| formula | space group | case | method | remark | energy relative to the P3m1 order with 33% unlike pairs [meV/atom] |
|---|---|---|---|---|---|
| indium gallium aluminum phosphide (InGaAlP3) | P3m1 | P3m1 site ordering, fraction of unlike pairs = 17% | DFT (PBE) | - | -0.379 |
| GaAlAs2 | P3m1 | P3m1 order with 17% unlike pairs | DFT (PBE) | - | -0.825 |
| SnSiGe2 | P3m1 | P3m1 site ordering, fraction of unlike pairs = 17% | PET-OMAD-S (machine-learned potential) | - | -1.392 |
| GaAlN2 | P3m1 | P3m1 order with 17% unlike pairs | PBE+D4 | doubtful: it includes the strain energy of another functional's geometry | -1.642 |
| magnesium zinc oxide (MgZnO2) | P3m1 | P3m1 site ordering, fraction of unlike pairs = 17% | MACE-MPA-0 (machine-learned potential) | - | 2.031 |
| cadmium zinc selenide (CdZn2Se3) | P3m1 | P3m1 site ordering, fraction of unlike pairs = 17% | LDA+U | doubtful: it includes the strain energy of another functional's geometry | 0.444 |
| Ga2PAs | P3m1 | P3m1 site ordering, fraction of unlike pairs = 17% | DFT-LDA | - | -0.062 |
| Zn3S2Se | P6_3mc | - | HSEsol | doubtful: it includes the strain energy of another functional's geometry | 0.007 |
| indium gallium arsenide (In2GaAs3) | P6_3mc | - | DFT (PBEsol) | doubtful: it includes the strain energy of another functional's geometry | -0.036 |
| gallium aluminum nitride (Ga2AlN3) | P3m1 | P3m1 site ordering, fraction of unlike pairs = 17% | WC | - | 0.057 |